{"compound": "wurtzite GaN", "space_group": "P63mc", "system": "Sc on Ga's site next to interstitial N, charge +1, Cs symmetry, local vibrational mode: the highest of 2, mainly a stretch of N-N", "method": "DFT (r2SCAN)", "harmonic wavenumber [cm^-1]": 1540, "harmonic LVM frequency (defect nitrogen as ¹⁵N instead of ¹⁴N) [cm^-1]": 1513, "harmonic frequency with ¹⁵N substituted for ¹⁴N at an N site 1.26 Å from the defect N atom [cm^-1]": 1516}